DFT results

Q: What does DFT (r2SCAN) give for SnZn8Cu4 (space group C2/m)?
A: The cell length a is 9.991 Å, the cell parameter along the b axis is 8.621 Å and the c-axis lattice parameter is 5.017 Å.

Task: estimate the DFT (r2SCAN) result for the Lu(Y) defect in Y4SiSb2 (space group I-42d) (substituted fraction x = 1/16).
Answer: cell length a 8.961 Å, c-axis lattice parameter 9.260 Å, ⟨d⟩ from the doped site to its 9 NNs 3.250 Å and relative change in volume per atom -0.462 %

Q: What does r²SCAN+D3(BJ) give for the P(Se) defect (site 2 of 2) in Zr3S3Se2Te (space group P3m1) (doped with 12.5% phosphorus)?
A: The cell length a is 3.742 Å, the c-axis lattice parameter is 18.42 Å, the ⟨d⟩ from the doped site to its 3 NNs is 2.513 Å and the relative change in volume per atom is -0.390 %.

Q: What does r²SCAN+D3(BJ) give for ScSb3Se6 (space group Cm)?
A: The cell length a is 6.891 Å, the cell parameter along the b axis is 3.979 Å and the c-axis lattice parameter is 19.35 Å.